Computed values

amorphous InGaZnO4 of low density (5.24 g/cm³), O atom (bonded to 3 In and 1 Zn; 2.92 Å from the defect) at interstitial H (charge -1; as H on metal; nearest metals Ga at 1.6 Å, Zn at 1.8 Å, Ga at 3.0 Å, Zn at 3.2 Å and Ga at 3.3 Å) | LAK on r²SCAN geometries (remark: such values missed their lab check; a learned potential made the glass; usually not the lowest form at this charge) | oxygen-17 quadrupolar coupling C_Q 1.66 MHz